Calculated properties

MgZn3SeTe3 [R3m] / PET-MAD-S 1.6+D3(BJ) (machine-learned potential) / C44: 17.98 GPa / Poisson's ratio (Voigt–Reuss–Hill average): 0.310 / longitudinal wave velocity of the polycrystalline aggregate: 3.900 km/s / transverse sound velocity v_t of the polycrystalline aggregate: 2.047 km/s / Debye temperature (elastic): 225.7 K
NaAcPb2S4 [I4/mmm] / MACE-MPA-0 (machine-learned potential) / C44: 16.19 GPa / Poisson's ratio (Voigt–Reuss–Hill average): 0.286 / longitudinal wave velocity of the polycrystalline aggregate: 3.676 km/s / transverse sound velocity v_t of the polycrystalline aggregate: 2.013 km/s / Debye temperature (elastic): 222.6 K
Cs2AsBr5 [No. 107] / BLYP / C44: 2.95 GPa / Poisson's ratio (Voigt–Reuss–Hill average): 0.277 / longitudinal wave velocity of the polycrystalline aggregate: 1.734 km/s / transverse sound velocity v_t of the polycrystalline aggregate: 0.963 km/s / Debye temperature (elastic): 88.27 K
TaNb2Mn3 [No. 123] / PET-OMat-S (machine-learned potential) / C44: 71.89 GPa / Poisson's ratio (Voigt–Reuss–Hill average): 0.309 / longitudinal wave velocity of the polycrystalline aggregate: 5.786 km/s / transverse sound velocity v_t of the polycrystalline aggregate: 3.042 km/s / Debye temperature (elastic): 415.9 K
Ra2ZnWO6 [No. 225] / DFT-LDA / C44: 91.64 GPa / Poisson's ratio (Voigt–Reuss–Hill average): 0.335 / longitudinal wave velocity of the polycrystalline aggregate: 4.745 km/s / transverse sound velocity v_t of the polycrystalline aggregate: 2.363 km/s / Debye temperature (elastic): 332.9 K
RaMgAsH [No. 156] / PET-MAD-S 1.6 (machine-learned potential) / C44: 22.22 GPa / Poisson's ratio (Voigt–Reuss–Hill average): 0.287 / longitudinal wave velocity of the polycrystalline aggregate: 3.470 km/s / transverse sound velocity v_t of the polycrystalline aggregate: 1.896 km/s / Debye temperature (elastic): 216.6 K
Al3N2P [No. 156] / SevenNet-0 (machine-learned potential) / C44: 48.00 GPa / Poisson's ratio (Voigt–Reuss–Hill average): 0.325 / empirical-model Hv: 8.057 GPa / longitudinal wave velocity of the polycrystalline aggregate: 8.334 km/s / transverse sound velocity v_t of the polycrystalline aggregate: 4.247 km/s / Debye temperature (elastic): 601.1 K
SrCuFeB2 [I-4m2] / SevenNet-l3i5 (machine-learned potential) / C44: 30.79 GPa / Poisson's ratio (Voigt–Reuss–Hill average): 0.298 / longitudinal wave velocity of the polycrystalline aggregate: 5.255 km/s / transverse sound velocity v_t of the polycrystalline aggregate: 2.820 km/s / Debye temperature (elastic): 384.1 K
Ti6AgSn [No. 187] / DFT (PBEsol) / C44: 35.82 GPa / Poisson's ratio (Voigt–Reuss–Hill average): 0.344 / longitudinal wave velocity of the polycrystalline aggregate: 5.413 km/s / transverse sound velocity v_t of the polycrystalline aggregate: 2.643 km/s / Debye temperature (elastic): 344.1 K
NbRu2 [P-6m2] / PET-OMAD-S (machine-learned potential) / C44: 35.49 GPa / Poisson's ratio (Voigt–Reuss–Hill average): 0.393 / longitudinal wave velocity of the polycrystalline aggregate: 5.334 km/s / transverse sound velocity v_t of the polycrystalline aggregate: 2.238 km/s / Debye temperature (elastic): 308.0 K
Sc3Ir2Cu [P4/mmm] / HSE06 hybrid DFT / C44: 75.20 GPa / Poisson's ratio (Voigt–Reuss–Hill average): 0.264 / longitudinal wave velocity of the polycrystalline aggregate: 4.923 km/s / transverse sound velocity v_t of the polycrystalline aggregate: 2.789 km/s / Debye temperature (elastic): 360.1 K
SrAu2AgZn2 [No. 164] / MACE-MPA-0 (machine-learned potential) / C44: 21.06 GPa / Poisson's ratio (Voigt–Reuss–Hill average): 0.325 / longitudinal wave velocity of the polycrystalline aggregate: 3.064 km/s / transverse sound velocity v_t of the polycrystalline aggregate: 1.560 km/s / Debye temperature (elastic): 187.6 K
YSi2TaO8 [No. 82] / PET-OMAD-S (machine-learned potential) / C44: 82.12 GPa / Poisson's ratio (Voigt–Reuss–Hill average): 0.305 / longitudinal wave velocity of the polycrystalline aggregate: 7.551 km/s / transverse sound velocity v_t of the polycrystalline aggregate: 3.997 km/s / Debye temperature (elastic): 619.8 K
K2LaTlI6 [No. 146] / PET-OMAD-S (machine-learned potential) / C44: 3.49 GPa / Poisson's ratio (Voigt–Reuss–Hill average): 0.389 / longitudinal wave velocity of the polycrystalline aggregate: 1.915 km/s / transverse sound velocity v_t of the polycrystalline aggregate: 0.816 km/s / Debye temperature (elastic): 75.97 K
CaMg2NP [No. 123] / PET-OMAD-S (machine-learned potential) / C44: 55.93 GPa / Poisson's ratio (Voigt–Reuss–Hill average): 0.184 / longitudinal wave velocity of the polycrystalline aggregate: 7.896 km/s / transverse sound velocity v_t of the polycrystalline aggregate: 4.914 km/s / Debye temperature (elastic): 635.2 K
ZrTiMo [No. 156] / PET-OMAD-S (machine-learned potential) / C44: 51.44 GPa / Poisson's ratio (Voigt–Reuss–Hill average): 0.392 / longitudinal wave velocity of the polycrystalline aggregate: 4.727 km/s / transverse sound velocity v_t of the polycrystalline aggregate: 1.990 km/s / Debye temperature (elastic): 258.7 K
ScNiSn [No. 216] / rev-vdW-DF2 / C44: 33.82 GPa / Poisson's ratio (Voigt–Reuss–Hill average): 0.315 / longitudinal wave velocity of the polycrystalline aggregate: 4.934 km/s / transverse sound velocity v_t of the polycrystalline aggregate: 2.563 km/s / Debye temperature (elastic): 318.7 K
Lu2RhNi [No. 123] / PET-OMat-S (machine-learned potential) / C44: 42.20 GPa / Poisson's ratio (Voigt–Reuss–Hill average): 0.313 / longitudinal wave velocity of the polycrystalline aggregate: 3.796 km/s / transverse sound velocity v_t of the polycrystalline aggregate: 1.980 km/s / Debye temperature (elastic): 250.0 K
Pt4GaSn [No. 123] / DFT (PBEsol) / C44: 48.42 GPa / Drude plasma energy ħω_p averaged over directions: 7.542 eV / Drude plasma frequency for light polarized in the basal plane: 7.400 eV / bare c-axis plasma frequency ω_p,c: 7.817 eV / orientation-averaged ρλ product: 9.331 10⁻¹⁶ Ω m² / ρλ perpendicular to the c-axis: 9.565 10⁻¹⁶ Ω m²
TiNbSnC [No. 164] / PET-OMat-S (machine-learned potential) / C44: 91.64 GPa / Poisson's ratio (Voigt–Reuss–Hill average): 0.240 / longitudinal wave velocity of the polycrystalline aggregate: 6.004 km/s / transverse sound velocity v_t of the polycrystalline aggregate: 3.510 km/s / Debye temperature (elastic): 463.8 K
Rh2AgZn3 [No. 123] / SevenNet-l3i5 (machine-learned potential) / C44: 47.47 GPa / Poisson's ratio (Voigt–Reuss–Hill average): 0.415 / longitudinal wave velocity of the polycrystalline aggregate: 4.191 km/s / transverse sound velocity v_t of the polycrystalline aggregate: 1.600 km/s / Debye temperature (elastic): 220.3 K
Mg4VO5 [I4/m] / PET-OMat-S (machine-learned potential) (remark: not the ground state) / C44: 112.7 GPa / Poisson's ratio (Voigt–Reuss–Hill average): 0.194 / longitudinal wave velocity of the polycrystalline aggregate: 8.677 km/s / transverse sound velocity v_t of the polycrystalline aggregate: 5.345 km/s / Debye temperature (elastic): 818.0 K
YAgSn [No. 187] / PET-OMAD-S (machine-learned potential) / C44: 45.56 GPa / max. Γ phonon freq. (computed cell): 175.9 cm⁻¹ / Poisson's ratio (Voigt–Reuss–Hill average): 0.270 / longitudinal wave velocity of the polycrystalline aggregate: 4.047 km/s / transverse sound velocity v_t of the polycrystalline aggregate: 2.271 km/s / Debye temperature (elastic): 264.8 K
ScHfZnCd [No. 99] / PET-OMat-S (machine-learned potential) / C44: 65.64 GPa / Poisson's ratio (Voigt–Reuss–Hill average): 0.346 / longitudinal wave velocity of the polycrystalline aggregate: 3.856 km/s / transverse sound velocity v_t of the polycrystalline aggregate: 1.873 km/s / Debye temperature (elastic): 230.8 K